First-principles data

* YPt3Ga4 [P4/mmm]: DFT (r2SCAN) colour CIELAB (L*) 82, colour CIELAB (a*) 2, colour CIELAB (b*) 19, colour CIELAB (C*) 19
* Ti4AlPN2 [#187]: DFT (r2SCAN) colour CIELAB (L*) 78, colour CIELAB (a*) -2, colour CIELAB (b*) -1, colour CIELAB (C*) 2